Computed values

OFR2 predicts that AlW3Mo2 [No. 8] has a V/N of 15 A^3/atom. MVS gives a (110)-oriented slab of B4CO4 (approximately 12 Å thick, indexed in the ordered unit cell, with Se on the outermost O sites) a VBM depth below vacuum of 5.9 eV. HSE06 predicts that the (100) surface of AgIn [P21/m] (13.0 Å film) (remark: doubtful: it includes the strain energy of another functional's geometry) has a γ_surf of 0.6 J m-2. r2SCAN gives the (11-20) facet of W3TaN4 [No. 187] (4.3 Å slab) a γ_surf of 2.4 J m-2.